DFT results

According to PBEsol, the (110) facet of Ti$_2$V$_2$GaS$_8$ (Imm2) (4.8 Å film) has a workfunction of 5.0 eV.
At the r2SCAN+D3(BJ)-ATM level, the (001) surface of Ti3V2N4 (C2/m) (6.2 Å film) shows a workfunction of 3.8 eV.
At the LDA level, the (001) surface of NbGe (P213) (15.3 Å film) shows a workfunction of 4.4 eV.
At the vdW-DF3-opt1 level, a (110) slab of CaMgYZn (about 10 Å thick, with Sc for the outermost Ca) shows a workfunction of 3.5 eV.
At the PBEsol level, the (110) surface of Ir3CoSi2 (Pmc21) (3.5 Å film) shows a workfunction of 4.9 eV.
According to optB88-vdW, a (11$\bar{2}$0) slab of Ta$_4$SnC$_2$P (about 8 Å thick (on the ordered crystal's own axes), with Al for the outermost Sn) has a workfunction of 4.4 eV.
At the PBEsol level, the neutral $\mathrm{Va_{Se}}$ defect (site 1 of 4) in a sheet of Hf$_3$TaSe$_8$ (36-atom cell) (remark: doubtful) shows a workfunction of 5.0 eV.
At the BEEF-vdW level, the (0001) surface of Fe3As (P63/mmc) (10.5 Å film) shows a workfunction of 4.6 eV.
According to PBEsol, the (100) facet of La$_2$Au$_2$Ga (P4/mbm) (15.7 Å film) has a workfunction of 3.1 eV.
At the PBEsol level, the (10$\bar{1}$1) facet of HfV$_6$Ge$_6$ (P6/mmm) (11.7 Å film) shows a workfunction of 4.5 eV.
According to r2SCAN, the (110) facet of Mg$_2$ScZn (P4mm) (17.8 Å film) has a workfunction of 3.6 eV.
At the HSE06 level, a (101) slab of Pd$_4$Ag$_3$ (about 8 Å thick ({771} on the underlying cubic axes), with Au for the outermost Ag) shows a workfunction of 4.7 eV.
At the vdW-DF2 level, the (11$\bar{2}$0) facet of MnPdS$_2$ (R$\bar{3}$m) (4.7 Å film) shows a workfunction of 5.0 eV.
According to PBEsol, the (010) facet of plutonium (Pu) (Fddd) (6.9 Å film) has a workfunction of 3.3 eV.
According to WC, the (11$\bar{2}$0) facet of Sc$_2$TeS (R3m) (5.6 Å film) has a workfunction of 3.6 eV.
At the r2SCAN level, the (110) facet of Pt$_4$AuCu (P4/mmm) (5.9 Å film) shows a workfunction of 5.4 eV.
According to MS-PBEl, the (10-10) surface of TiRhP (P-62m) (10.8 Å film) has a workfunction of 3.5 eV.
At the HSE06 level, a (110) film of Ti3Co2Cu (about 8 Å thick, with Ru for the outermost Co) shows a workfunction of 4.4 eV.
At the LDA level, the (001) facet of YNi$_4$Sn$_6$ (I$\bar{4}$2m) (4.6 Å film) shows a workfunction of 4.4 eV.
At the PBEsol level, the (110) surface of CoFe (Pm-3m) (4.0 Å film) shows a workfunction of 4.9 eV.
According to HSE06, the (10$\bar{1}$0) facet of Ti$_6$CuGa$_2$ (P$\bar{6}$2m) (18.8 Å film) has a workfunction of 4.0 eV.
At the HSEsol level, the (10-10) surface of LaNi2Ga (P63/mmc) (10.8 Å film) shows a workfunction of 3.5 eV.
According to r2SCAN, the (100) facet of Y$_3$ZnN (Cmcm) (3.5 Å film) has a workfunction of 2.8 eV.
At the r2SCAN level, the (100) surface of LaFe2PN (Cmcm) (3.7 Å film) shows a workfunction of 3.3 eV.